DFT results

MACE-MPA-0 (machine-learned potential) gives C substituting for B in TaAlB (C2/c) (1 in 10) a substitution energy E_sub of 1.67 eV.

PBEsol gives lutetium on the ruthenium site in orthorhombic ruthenium diboride (1 in every 8 substituted) a substitution energy E_sub of 1.85 eV.

rev-vdW-DF2 gives Zr substituting for Hf (site 1 of 2) in Hf2TiNbSi8 (Pm) (1 in 4) (remark: doubtful: it includes the strain energy of another functional's geometry) a substitution energy E_sub of -0.16 eV.

SCAN+rVV10 predicts that gold on the palladium site in MgHfPd₂ (P6₃/mmc) (1 in every 16 substituted) (remark: doubtful: it includes the strain energy of another functional's geometry) has a substitution energy E_sub of -0.05 eV.

rMS-RPBEl gives carbon on the nitrogen site in LaPdGeN (P4/nmm) (1 in every 8 substituted) (remark: doubtful: it includes the strain energy of another functional's geometry) a substitution energy E_sub of 1.75 eV.

rMS-RPBEl gives indium on the zinc site (site 7 of 7) in HgZn₇S₇Te (Pm) (1 in every 14 substituted) (remark: doubtful: it includes the strain energy of another functional's geometry) a substitution energy E_sub of 1.66 eV.

LDA gives cadmium on the mercury site (site 2 of 2) in Hg₃Zn₂Te₅ (C2) (1 in every 9 substituted) (remark: doubtful: it includes the strain energy of another functional's geometry) a substitution energy E_sub of -0.44 eV.

r2SCAN gives tin on the selenium site in chalcopyrite copper aluminum diselenide (I-42d) (1 in every 16 substituted) a substitution energy E_sub of 3.32 eV.

PBEsol predicts that Pb substituting for Sb in BaSrAgSb (F-43m) (1 in 8) (remark: doubtful) has a substitution energy E_sub of 0.97 eV.

r²SCAN+rVV10 predicts that chlorine on the sulfur site (site 3 of 7) in TaW₃S₇Te (P1) (1 in every 14 substituted) (remark: doubtful: it includes the strain energy of another functional's geometry) has a substitution energy E_sub of -0.25 eV.

r2SCAN gives barium on the titanium site in C15 TiCo₂ (Fd-3m) (1 in every 8 substituted) a substitution energy E_sub of 4.34 eV.

PBEsol gives titanium on the germanium site in Ge₂N₂O (Cm) (1 in every 12 substituted) (remark: doubtful: it relaxed to a cell whose proportions differ from the given one's by over 8%) a substitution energy E_sub of -2.84 eV.

r²SCAN+rVV10 gives Ga substituting for Cd in CdZn4O5 (I-4m2) (1 in 5) a substitution energy E_sub of -1.66 eV.

PET-OMat-S (machine-learned potential) gives Ag substituting for Au in PdAu (R-3m) (1 in 16) a substitution energy E_sub of -0.03 eV.

PET-OMat-S (machine-learned potential) predicts that zinc on the gallium site in Na₃GaI₄ (I4/mmm) (1 in every 4 substituted) has a substitution energy E_sub of 0.92 eV.

MACE-MPA-0 (machine-learned potential) gives selenium on the sulfur site (4-fold site) in BaCe₂ZnS₅ (I4/mcm) (1 in every 20 substituted) a substitution energy E_sub of 0.26 eV.

LDA predicts that arsenic on the nitrogen site in Zr₆NO (R-3) (1 in every 4 substituted) (remark: doubtful: it includes the strain energy of another functional's geometry) has a substitution energy E_sub of 3.78 eV.

HSE06 gives Gd substituting for La in MgLa2GeO6 (R-3) (1 in 6) (remark: doubtful: it includes the strain energy of another functional's geometry) a substitution energy E_sub of 0.44 eV.

MACE-MPA-0 (machine-learned potential) predicts that tin on the aluminum site in Ba₂Mg₃Al (R-3m) (1 in every 4 substituted) has a substitution energy E_sub of -1.13 eV.

SevenNet-0 (machine-learned potential) predicts that Ni substituting for Ru in RuCoCuAl (F-43m) (1 in 8) has a substitution energy E_sub of -0.99 eV.

PBEsol gives sodium on the lead site (site 2 of 7) in Pb₇S₃Se₃Te (Cm) (1 in every 21 substituted) a substitution energy E_sub of -0.56 eV.

LDA predicts that iridium on the tungsten site in hexagonal tungsten disilicide (P6₂22) (1 in every 9 substituted) (remark: doubtful: it includes the strain energy of another functional's geometry) has a substitution energy E_sub of 1.66 eV.

PBEsol+D3 gives arsenic on the selenium site (next to 4 Cd) in Cd₃Hg₃S₄Se₂ (P3m1) (1 in every 6 substituted) (remark: doubtful: it includes the strain energy of another functional's geometry) a substitution energy E_sub of 1.96 eV.

PBEsol predicts that boron on the carbon site in LaCO (C2/m) (1 in every 8 substituted) has a substitution energy E_sub of 2.38 eV.

MACE-MPA-0+D3(BJ) (machine-learned potential) gives In substituting for Ga (site 5 of 5) in Ga5Al2Sb7 (Cm) (1 in 15) a substitution energy E_sub of 0.21 eV.

r²SCAN+SOC predicts that cadmium on the zinc site in BaAuZn₂Si (I4mm) (1 in every 10 substituted) (remark: doubtful: it includes the strain energy of another functional's geometry) has a substitution energy E_sub of 0.09 eV.

PBEsol predicts that lead on the tin site in Ag₂FeSnSe₄ (Pmn2₁) (1 in every 4 substituted) (remark: doubtful: it includes the strain energy of another functional's geometry) has a substitution energy E_sub of 0.00 eV.

r²SCAN+rVV10 gives mercury on the cadmium site in Cd₂Zn₂SSe₃ (Amm2) (1 in every 8 substituted) a substitution energy E_sub of 1.04 eV.

PBEsol gives aluminum on the gallium site (site 3 of 4) in InGa₄N₅ (Cm) (1 in every 12 substituted) a substitution energy E_sub of -1.72 eV.

PBEsol predicts that cesium on the barium site in cubic perovskite BaNbO₃ (Pm-3m) (1 in every 8 substituted) (remark: doubtful) has a substitution energy E_sub of 1.87 eV.

PBEsol predicts that aluminum on the zinc site (3-fold site) in MgZn₂WO₆ (R3) (1 in every 8 substituted) has a substitution energy E_sub of -2.59 eV.

r²SCAN+D3(BJ) gives P substituting for S (site 1 of 2) in In3Ga3S2Te4 (Cm) (1 in 6) (remark: doubtful) a substitution energy E_sub of 1.92 eV.